r²SCAN, for the best-conducting or the mean polarisation gives PbCuOSe (P4/nmm) a lowest plasmon energy for the most conductive or the average polarisation of 1.59 eV. r²SCAN, for the best-conducting or the mean polarisation predicts that the calcium aluminum nitride CaAlN (P4/nmm) (remark: above a zero of ε1 at 2.17 eV that is too damped to count) has a lowest plasmon energy for the most conductive or the average polarisation of 13.10 eV. r²SCAN, for the best-conducting or the mean polarisation predicts that Mg<sub>3</sub>AlHf<sub>12</sub>C<sub>4</sub>N<sub>12</sub> (Im-3m) (remark: above a zero of ε1 at 2.10 eV that is too damped to count) has a lowest plasmon energy for the most conductive or the average polarisation of 20.30 eV. r²SCAN, for the best-conducting or the mean polarisation predicts that the scandium zirconium nitride Sc<sub>19</sub>Zr<sub>8</sub>N<sub>26</sub> (Fm-3m) has a lowest plasmon energy for the most conductive or the average polarisation of 2.08 eV. r²SCAN, for the best-conducting or the mean polarisation predicts that V3OsN (Pm-3m) (remark: above a zero of ε1 at 0.63 eV that is too damped to count) has a lowest plasmon energy for the most conductive or the average polarisation of 12.41 eV. r²SCAN, for the best-conducting or the mean polarisation predicts that PtCu3Be4 (I4/mmm) (remark: above a zero of ε1 at 3.55 eV that is too damped to count) has a lowest plasmon energy for the most conductive or the average polarisation of 16.74 eV. r²SCAN, for the best-conducting or the mean polarisation gives MgHfZrN3 (Imm2) a lowest plasmon energy for the most conductive or the average polarisation of 2.23 eV. r²SCAN, for the best-conducting or the mean polarisation predicts that the magnesium scandium oxide Mg<sub>4</sub>ScO<sub>5</sub> (R-3m) has a lowest plasmon energy for the most conductive or the average polarisation of 2.46 eV. r²SCAN, for the best-conducting or the mean polarisation gives intermetallic TaVTc<sub>2</sub> (Fm-3m) (remark: above a zero of ε1 at 0.78 eV that is too damped to count) a lowest plasmon energy for the most conductive or the average polarisation of 11.00 eV. r²SCAN, for the best-conducting or the mean polarisation predicts that tetragonal perovskite SrNbO<sub>3</sub> (I4/mcm) has a lowest plasmon energy for the most conductive or the average polarisation of 2.22 eV. r²SCAN+rVV10, for the best-conducting or the mean polarisation predicts that the calcium lanthanum yttrium telluride CaLaY<sub>2</sub>Te<sub>4</sub> (P4/mmm) (remark: above a zero of ε1 at 1.88 eV that is too damped to count) has a lowest plasmon energy for the most conductive or the average polarisation of 15.25 eV. r²SCAN, for the best-conducting or the mean polarisation gives Zr<sub>3</sub>C<sub>2</sub>Cl<sub>2</sub> (P3m1) (remark: above a zero of ε1 at 0.36 eV that is too damped to count) a lowest plasmon energy for the most conductive or the average polarisation of 11.91 eV. r²SCAN, for the best-conducting or the mean polarisation gives the lanthanum zinc oxide La<sub>2</sub>ZnO<sub>2</sub> (I4/mmm) (remark: above a zero of ε1 at 1.94 eV that is too damped to count) a lowest plasmon energy for the most conductive or the average polarisation of 2.65 eV. r²SCAN, for the best-conducting or the mean polarisation predicts that the lutetium nickel oxide LuNi<sub>2</sub>O<sub>4</sub> (Fd-3m) has a lowest plasmon energy for the most conductive or the average polarisation of 1.13 eV. r²SCAN, for the best-conducting or the mean polarisation gives Th<sub>3</sub>O<sub>2</sub>S<sub>3</sub> (I4/mmm) (remark: above a zero of ε1 at 1.58 eV that is too damped to count) a lowest plasmon energy for the most conductive or the average polarisation of 16.50 eV. r²SCAN, for the best-conducting or the mean polarisation gives yttrium disulfide (P4/nmm) a lowest plasmon energy for the most conductive or the average polarisation of 2.55 eV. r²SCAN, for the best-conducting or the mean polarisation gives Be<sub>12</sub>SiB<sub>6</sub> (P1) a lowest plasmon energy for the most conductive or the average polarisation of 2.22 eV. r²SCAN, for the best-conducting or the mean polarisation predicts that the erbium mercury telluride Er<sub>5</sub>Hg<sub>2</sub>Te<sub>2</sub> (Cmce) (remark: above a zero of ε1 at 0.17 eV that is too damped to count) has a lowest plasmon energy for the most conductive or the average polarisation of 14.69 eV. r²SCAN, for the best-conducting or the mean polarisation gives the strontium lanthanum nickel hydride Sr<sub>3</sub>LaNi<sub>4</sub>H<sub>12</sub> (Im-3m) a lowest plasmon energy for the most conductive or the average polarisation of 1.36 eV. r²SCAN, for the best-conducting or the mean polarisation gives intermetallic CaAg<sub>4</sub>Au (F-43m) (remark: above a zero of ε1 at 3.34 eV that is too damped to count) a lowest plasmon energy for the most conductive or the average polarisation of 9.09 eV. r²SCAN, for the best-conducting or the mean polarisation predicts that intermetallic Na<sub>8</sub>CaPd (Cmcm) has a lowest plasmon energy for the most conductive or the average polarisation of 6.56 eV. PBEsol, for the best-conducting or the mean polarisation predicts that A15 Nb<sub>3</sub>Sb (wavelength: 633, thickness: 10) (remark: above a zero of ε1 at 0.16 eV that is too damped to count) has a lowest plasmon energy for the most conductive or the average polarisation of 20.17 eV. r²SCAN+rVV10, for the best-conducting or the mean polarisation gives intermetallic LuCu (Pm-3m) (remark: above a zero of ε1 at 2.59 eV that is too damped to count) a lowest plasmon energy for the most conductive or the average polarisation of 11.67 eV. r²SCAN, for the best-conducting or the mean polarisation predicts that the scandium vanadium oxide Sc<sub>3</sub>VO (P4/mmm) (remark: above a zero of ε1 at 0.32 eV that is too damped to count) has a lowest plasmon energy for the most conductive or the average polarisation of 8.42 eV. r²SCAN, for the best-conducting or the mean polarisation gives the lithium aluminum nitride Li<sub>8</sub>AlN (P3m1) a lowest plasmon energy for the most conductive or the average polarisation of 5.40 eV. r²SCAN, for the best-conducting or the mean polarisation predicts that Sc<sub>3</sub>Se<sub>3</sub>S (I4<sub>1</sub>32) (wavelength: 1000, thickness: 10) has a lowest plasmon energy for the most conductive or the average polarisation of 1.19 eV. r²SCAN, for the best-conducting or the mean polarisation predicts that intermetallic Rb<sub>3</sub>CuAu<sub>3</sub> (Cmcm) has a lowest plasmon energy for the most conductive or the average polarisation of 5.96 eV. r²SCAN, for the best-conducting or the mean polarisation predicts that the cesium barium lanthanum telluride CsBaLaTe<sub>7</sub> (Cmcm) (remark: above a zero of ε1 at 3.45 eV that is too damped to count) has a lowest plasmon energy for the most conductive or the average polarisation of 10.98 eV. r²SCAN+rVV10, for the best-conducting or the mean polarisation gives the zirconium aluminum carbide Zr<sub>4</sub>AlC<sub>3</sub> (P6<sub>3</sub>/mmc) (remark: above a zero of ε1 at 0.97 eV that is too damped to count) a lowest plasmon energy for the most conductive or the average polarisation of 16.73 eV. r²SCAN, for the best-conducting or the mean polarisation predicts that Nb2BSe (P63/mmc) (remark: above a zero of ε1 at 0.82 eV that is too damped to count) has a lowest plasmon energy for the most conductive or the average polarisation of 21.21 eV. r²SCAN, for the best-conducting or the mean polarisation gives SrNd<sub>2</sub>B<sub>15</sub>H<sub>2</sub> (I4/mmm) a lowest plasmon energy for the most conductive or the average polarisation of 1.78 eV. r²SCAN, for the best-conducting or the mean polarisation gives the scandium hafnium nitride ScHfN<sub>2</sub> (P6<sub>3</sub>/mmc) (remark: above a zero of ε1 at 0.96 eV that is too damped to count) a lowest plasmon energy for the most conductive or the average polarisation of 14.37 eV.